| formula | case | method | remark | Bader effective charge of ruthenium in the ground state [e] | Bader charge of Ru with the core hole (hole charge included) [e] | highest minus lowest initial-state Ru 3d5/2 core-level shift (CLS) among like atoms [eV] |
|---|---|---|---|---|---|---|
| pristine Ru(0001) | surface Ru atom (bonded to 9 Ru, and to In of the adsorbate; level with the adsorbate-free surface's top heavy atom; one of 3 alike) beside reacted InCl3 (split into ClIn (on Ru) and 2 × Cl (on Ru)), θ = 0.99 nm⁻² | r2SCAN on r2SCAN+rVV10 geometries | other products may be lower | -0.16 | -0.43 | 0.07 |